formula & symmetry & case & theory & remark & result \\
\hline
Au2Ag8In & C2/m & (110) surface, 7.9 Å film & PBEsol & doubtful & DOS near EF (about ±0.2 eV) 0.347 states/eV per atom \\
Pt5PbSi & P4/mmm & - & r2SCAN & - & lattice parameter a 3.995 Å; unit-cell edge length c 7.214 Å \\
InLaSr₂Te₄ & P2/m & neutral Te monovacancy (next to 1 In, 2 La and 3 Sr), relative to the pure elements, supercell of 32 atoms & TM & doubtful: it includes the strain energy of another functional's geometry & formation energy 4.03 eV \\
WIr2Al & P4/mmm & (110) surface, 10.0 Å film & HSE12s+SOC & doubtful: it includes the strain energy of another functional's geometry & specific surface energy 3.25 J/m2 \\